Calculated properties

## TaVH3 (Cmme), compare: mixture
RPBE results
DFT-RPBE band gap energy Eg: 0.00 eV

## NiCu5Al6 (P-3m1), compare: mixture
RPBE results
DFT-RPBE band gap energy Eg: 0.00 eV

## Hf2PdH2 (I4/mmm), compare: mixture
RPBE results
DFT-RPBE band gap energy Eg: 0.00 eV

## PdHgPb (F-43m), compare: mixture
RPBE results
DFT-RPBE band gap energy Eg: 0.00 eV

## Ti3O4 (I4/mmm), compare: mixture
RPBE results
DFT-RPBE band gap energy Eg: 0.00 eV

## Sr2Pd2GeP (P-6m2), compare: mixture
RPBE results
DFT-RPBE band gap energy Eg: 0.00 eV

## CaAg5P (P4/nmm), compare: mixture
RPBE results
DFT-RPBE band gap energy Eg: 0.00 eV